(100) α-PbO2-type germanium(IV) oxide surface, film 8.7 angstroms in thickness / DFT-PBEsol / theoretical smallest direct gap: 1.913 eV [experiment: bulk GeO2 (rutile, P42/mnm): band gap = 4.68 eV]
WCu (Cmme), (010) surface, 8.2 Å film / SevenNet-l3i5 (machine-learned potential) / surface energy: 2.60 J/m²
(100) NbMnO4 surface (No. 119), film 5.9 angstroms in thickness / DFT-PBE / work function φ: 5.91 eV
GeSi4 (No. 74), neutral missing silicon atom (site 2 of 4), 30-atom host supercell, Ge-rich regime / RPBE (remark: doubtful: it includes the strain energy of another functional's geometry) / defect formation energy: 2.88 eV